## orthorhombic MoNbSe3Te (space group #31)
r²SCAN+D3(BJ) results
N(E) within ~0.4 eV of EF: 0.613 states/eV per atom

## hexagonal NiTa3S6 (space group #182)
vdW-DF2 results
N(E) within ~0.4 eV of EF: 0.491 states/eV per atom
spin polarization near EF: 3.22 %
largest local spin magnetic moment μ_spin: 0.723 μ_B

## B11 AuTi (space group #129), silver atom occupying a gold lattice site (Ag_Au), 25% Ag
r²SCAN+SOC results
N(E) within ~0.4 eV of EF: 0.544 states/eV per atom

## orthorhombic ordered ZrRhIn0.25Ga0.75 (space group #44)
HSE results
N(E) within ~0.4 eV of EF: 0.502 states/eV per atom

## fluorite-type PtSn2 (space group Fm-3m), Au substituting for Pt, 1 in 8
r²SCAN results
N(E) within ~0.4 eV of EF: 0.348 states/eV per atom

## tetragonal AlNi6Mo (space group #123), neutral molybdenum-site vacancy (V_Mo), 32-atom cell
r²SCAN+SOC results
N(E) within ~0.4 eV of EF: 0.737 states/eV per atom

## orthorhombic Sc5Si2Sb (space group #69)
OFR2 results
N(E) within ~0.4 eV of EF: 1.149 states/eV per atom

## Ga4NAs3 (space group Amm2)
r²SCAN+D3(BJ)-ATM results
N(E) within ~0.4 eV of EF: 0.111 states/eV per atom

## cubic Fe3GaN4 (space group #215)
rSCAN results
remark: doubtful: a missing or small moment may come from starting with too little spin, or none
N(E) within ~0.4 eV of EF: 0.464 states/eV per atom

## 1T-PtSe2, zirconium atom occupying a platinum lattice site (Zr_Pt), 1 in 9
MS1 results
N(E) within ~0.4 eV of EF: 0.198 states/eV per atom

## VMoS4, neutral sulfur-site vacancy (v_S) (next to 1 Mo and 2 V) in a sheet, 36-atom cell
HSE results
N(E) within ~0.4 eV of EF: 0.242 states/eV per atom

## monoclinic NbZr5Hf2N8 (space group #10)
r²SCAN+D3(BJ) results
N(E) within ~0.4 eV of EF: 0.311 states/eV per atom